Simulation summary

rev-vdW-DF2 on r²SCAN+rVV10 geometries run on amorphous ZnSnO₃ network, reaction Zn-O + NH3 → Zn-NH2 + H-O of one molecule with one Zn-O bond, scission of one typical 1.91 Å bond, first shell of attacked Zn: 4 O, of departing O: 2 Zn + 1 Sn, O-centered angles involving this bond 103° and 117° (remark: the same calculation in r2SCAN+rVV10 missed its lab check on reaction energies; a learned potential made the glass; other bonds change too; the search is unsure in glasses with a metal; includes a lasting rearrangement of the glass) finished: reaction energy (from the free gas and the empty glass, negative if favourable) = 1.61 eV
HSE06 run on gallium arsenide (GaAs), Sn_Ga-V_Ga complex, charge -1, spin 1/2, about C1 symmetry, nucleus: As with 4 Ga at 2.45 to 2.48 Å, 4.07 Å from the atom with the most spin, the lower in isotropic coupling's size of 2 such (remark: probably depends on the cell's size; sensitive to the k-mesh; the isotropic part lacks core polarization; in a test radical the isotropic part was over 25% off the all-electron value) finished: isotropic ⁷⁵As hyperfine coupling a = 18.9 MHz, axial ⁷⁵As hyperfine coupling b (A∥ = a + 2b) = 15.2 MHz
r²SCAN+rVV10 on rev-vdW-DF2 geometries run on pristine (111) facet of Ir, ordered monolayer of the amine C12H27N (R-NH2 → RNH2*, R = dodecyl), molecular coverage 5.24 nm⁻², 1 per periodic cell (remark: not checked against measurements; a thicker slab probably binds a little more strongly) finished: reaction energy per molecule (from the uncoated surface and the gas, negative if favourable) = -1.99 eV
ωB97X-D3(BJ) run on gas-phase protolysis InCp + CH₃SH → In(CH₃S) + CpH finished: In-C distance (reacting bond in the first reactant) = 2.59 Å, In-C Mayer bond order (reacting bond in the first reactant) = 1.35, Hirshfeld charge on the In in the first reactant = 0.23 e, H-S distance (reacting bond in the second reactant) = 1.34 Å, H-S Mayer bond order (reacting bond in the second reactant) = 0.98
r2SCAN run on Mg on Ga's site with added H near the interface of pseudomorphic Al0.25Ga0.75N on GaN(0001), 4.0 Å into the Al0.25Ga0.75N from interface 1, the Ga face, (0001), of GaN against Al0.25Ga0.75N (remark: one site in one model; not checked against measurements) finished: passivation reaction energy (negative if exothermic) exchanging atoms with H2 molecules (Fermi level at mid-gap of GaN) = 0.13 eV
HSE06 run on C (Fd3̄m, #227), Be_C-N_C complex, charge 0, spin 1/2, about Cs symmetry, nucleus: N with 3 C at 1.50 to 1.51 Å and 1 Be at 1.62 Å, part of the defect, 2.75 Å from the atom with the most spin finished: isotropic ¹⁴N hyperfine coupling a = -1.43 MHz, axial ¹⁴N hyperfine coupling b (A∥ = a + 2b) = 0.38 MHz, quadrupole coupling eQVzz/h of ¹⁴N = -5.08 MHz, field-gradient asymmetry η = 0.02, net spin on the atom (in its Voronoi cell) = 0.004 electrons, net p spin on the atom (in its PAW sphere) = 0.002 electrons
r²SCAN+rVV10 run on ScF₃(100) (6-fold coordinated site), reaction Sc* + 3 F* + NH3(g) → Sc vacancy + ScF3(NH3)(g) at a top Sc atom (originally bonded to 6 F), surface unit cell of 1.62 nm² (remark: not checked against measurements; includes a rearrangement of the surface; the vacancy's form may be peculiar to r2SCAN+rVV10) finished: overall reaction energy per atom removed = 3.06 eV
HSE06 run on cadmium telluride (CdTe), point defect Ruᵢ (remark: a lower state may be missing; this method missed its lab check on levels) finished: zero phonon line (hole capture at charge 0) = 1.22 eV, relaxation energy (hole capture at charge 0) = 0.36 eV, emission peak if radiative (hole capture at charge 0) = 0.86 eV, emission width at 300 K (hole capture at charge 0) = 0.32 eV
r²SCAN+rVV10 run on (110)-oriented GaP surface, otherwise free of adsorbates, reaction AsH2* → AsH* + H* (decomposition of an adsorbed fragment; the group's H moves to a surface P atom that is three or more bonds from its site, and its As atom bonds to a surface P atom that is three or more bonds from its site) at two bonded surface atoms (Ga-AsH2 and P-H), 1.25 nm² surface cell (remark: the saddle may be that of another motion) finished: zero-point correction to the activation barrier = -0.03 eV
r²SCAN on HSE06 geometries run on monoclinic HfO2 (P21/c), Ta on Hf's site next to interstitial H, charge +1, spin 1/2, about C1 symmetry, nucleus: O with 1 Ta at 2.09 Å and 3 Hf at 2.15 to 2.26 Å, 2.09 Å from the atom with the most spin (remark: this charge is never the stable one) finished: quadrupole coupling eQVzz/h of ¹⁷O = -1.31 MHz, net spin on the atom (in its Voronoi cell) = 0.062 electrons
ωB97M-V//r²SCAN+rVV10 run on clean GaAs(110), reaction AsH3(g) → AsH2* + H* (dissociative adsorption; AsH2 goes to the Ga atom and H to the N atom) at two bonded surface atoms (bare Ga and bare N), 1.35 nm² cell (remark: not checked against measurements) finished: adsorption energy before reaction (negative if bound) = -0.68 eV, reaction energy (from the separated reactants to the product) = -1.87 eV
PBEsol run on N diffusion along the Σ3(111)[11̄0] symmetric tilt GB in bcc W (remark: the same calculation in r2SCAN missed its lab check) finished: migration barrier of the interstitial N (along [1-10]) = 2.48 eV, migration barrier of the interstitial N (along [11-2]) = 2.48 eV